Simulation summary

[EAM (force field)] Ta7W (Im-3m, #229), biaxial ε∥ = +1.5%, (001) plane: strain energy per atom = 6.015 meV atom⁻¹, direction-averaged in-plane stress σip (positive for tension) = 3.642 GPa
[MACE-MPA-0 (machine-learned potential)] GaAlP2 (P3m1, #156), 5 GPa: average volume per atom = 19.9 A^3/atom
[LDA] LiBPbO4 (I-4, #82): calculated lowest direct bandgap = 1.585 eV
[PET-MAD-S 1.6 (machine-learned potential)] PZT 50/50 (R3m, #160), [0001] axis strained uniaxially by -1%: strain energy per atom = 0.739 meV atom⁻¹, σ_uniaxial (tensile > 0) = -1.731 GPa